Calculated properties

| Formula | Space group | System | Functional | Result |
|---|---|---|---|---|
| ZrTiSn2Te8 | P2/m | - | PBE+D3(BJ) | volume 29.3 Å³/atom |
| Ga8P5As3 | Pm, monoclinic | +1.5% equibiaxial strain in (100) | PBE | lattice constant a 6.780 Å; lattice constant b 4.003 Å; lattice constant c 13.19 Å; density 4.350 g/cm³; mean distance to the nearest neighbour 2.412 Å; shortest distance from As to its first shell of neighbours 2.467 Å |